Computed values

tetragonal As4 Mg1 Si2 Zn1 in I-4, lithium incorporated on the magnesium sublattice (Li_Mg) by the study of a defect (r²SCAN, against HSE06's band edges) → energy of formation of the defect with the Fermi energy at the gap centre, in the growth limit that favours it 0.22 eV